compound, space group, system, functional, remark, result
ZnCaSrP2, Cmc2_1, "-3% biaxial strain in the (001) plane, other dimensions held", PET-OMat-S+D3(BJ) (machine-learned potential), -, "energy relative to the unstrained cell 21.45 meV/atom; mean in-plane stress, positive in tension -5.450 GPa"
Sn3SeTe2, P-3m1, -0.5% uniaxial strain along [0001], GGA-PBEsol, -, "energy relative to the unstrained cell 0.117 meV/atom; uniaxial stress, positive in tension -0.232 GPa"
HgTa2O6, P42/mnm, -1.5% biaxial strain in the (001) plane, TM, -, "energy relative to the unstrained cell 4.345 meV/atom; mean in-plane stress, positive in tension -3.376 GPa"
TaAu3Te4, P-42m, "+2% biaxial strain in the (001) plane, other dimensions held", MACE-MPA-0 (machine-learned potential), doubtful: it relaxed to a cell whose proportions differ from the given one's by over 8%, "energy relative to the unstrained cell 3.435 meV/atom; mean in-plane stress, positive in tension 0.849 GPa"
Ag5Cu3, I4mm, -1% uniaxial strain along [100], PET-OMAD-S (machine-learned potential), -, "energy relative to the unstrained cell 0.386 meV/atom; uniaxial stress, positive in tension -0.785 GPa"
SnGeSeTe, Pm, -3% biaxial strain in the (001) plane, DFT-LDA, doubtful: this method may have relaxed the cell to another structure than the given one, "energy relative to the unstrained cell 6.162 meV/atom; mean in-plane stress, positive in tension -1.372 GPa"
Sr2GeO4, Fddd, -0.8% uniaxial strain along [100], r2SCAN meta-GGA, -, "energy relative to the unstrained cell 0.463 meV/atom; uniaxial stress, positive in tension -0.991 GPa"
Al2SiO5, Pnnm, +1.8% shear strain between [100] and [001], rigid-ion Morse (force field), -, energy relative to the unstrained cell 0.708 meV/atom; shear stress 1.205 GPa
MgGeN2, R-3m, +0.5% uniaxial strain along [1-100], r2SCAN meta-GGA, -, "energy relative to the unstrained cell 0.305 meV/atom; uniaxial stress, positive in tension 2.052 GPa"
Ti3ZrHf4O4, Cm, +1.6% biaxial strain in the (010) plane, MACE-MPA-0 (machine-learned potential), -, "energy relative to the unstrained cell 6.573 meV/atom; mean in-plane stress, positive in tension 4.441 GPa"
CaGeO3 wollastonite, P-1, +2.4% biaxial strain in the (001) plane, PET-OMAD-S (machine-learned potential), -, "energy relative to the unstrained cell 8.018 meV/atom; mean in-plane stress, positive in tension 3.622 GPa"
L1₁-ordered CuPt, -, -0.8% biaxial strain in the (10-10) plane, EAM (force field), -, "energy relative to the unstrained cell 1.145 meV/atom; mean in-plane stress, positive in tension -1.798 GPa"